Simulation summary

Calculations on ν-dysprosium orthoborate (P-1) with DFT (r2SCAN) yield a stiffness coefficient c44 of 43.9 GPa, a stiffness coefficient c55 of 71.5 GPa, a stiffness coefficient c66 of 59.6 GPa, a stiffness coefficient c14 of 4.4 GPa, a stiffness coefficient c15 of -51.1 GPa and a stiffness coefficient c16 of -52.7 GPa.

Calculations on LaLuO2 (R-3m) with DFT (r2SCAN) yield a stiffness coefficient c11 of 282 GPa, a stiffness coefficient c12 of 66.2 GPa, a stiffness coefficient c13 of 72.9 GPa, a stiffness coefficient c33 of 197 GPa, a stiffness coefficient c44 of 98.0 GPa and a stiffness coefficient c14 of 4.7 GPa.

With DFT (r2SCAN), we obtain for layered perovskite calcium pyroniobate (P2_1) a stiffness coefficient c44 of 41.1 GPa, a stiffness coefficient c55 of 66.3 GPa, a stiffness coefficient c66 of 91.4 GPa, a stiffness coefficient c15 of -0.1 GPa, a stiffness coefficient c25 of -1.4 GPa and a stiffness coefficient c35 of -0.2 GPa.

Calculations on Ta4W3Ru (Pmmm) with DFT (r2SCAN) yield a stiffness coefficient c44 of 138 GPa, a stiffness coefficient c55 of 99.4 GPa and a stiffness coefficient c66 of 102 GPa.

With DFT (r2SCAN), we obtain for Zr2RuGa8 (P4/mmm) a stiffness coefficient c11 of 183 GPa, a stiffness coefficient c12 of 66.9 GPa, a stiffness coefficient c13 of 78.7 GPa, a stiffness coefficient c33 of 201 GPa, a stiffness coefficient c44 of 46.2 GPa and a stiffness coefficient c66 of 34.9 GPa.

With DFT (r2SCAN), we obtain for CaLaMgZn (P4mm) a stiffness coefficient c11 of 45.1 GPa, a stiffness coefficient c12 of 25.9 GPa, a stiffness coefficient c13 of 30.2 GPa, a stiffness coefficient c33 of 38.3 GPa, a stiffness coefficient c44 of 28.0 GPa and a stiffness coefficient c66 of 28.7 GPa.

Calculations on ordered Na1.5Li1.5FeF6 (Ia-3d) with r2SCAN+U yield a stiffness coefficient c11 of 84.0 GPa, a stiffness coefficient c12 of 30.2 GPa and a stiffness coefficient c44 of 24.3 GPa.

With DFT (r2SCAN), we obtain for Ag5Al2 (C2/c) a stiffness coefficient c44 of 28.6 GPa, a stiffness coefficient c55 of 43.0 GPa, a stiffness coefficient c66 of 30.7 GPa, a stiffness coefficient c15 of 7.8 GPa, a stiffness coefficient c25 of -8.0 GPa and a stiffness coefficient c35 of 9.5 GPa.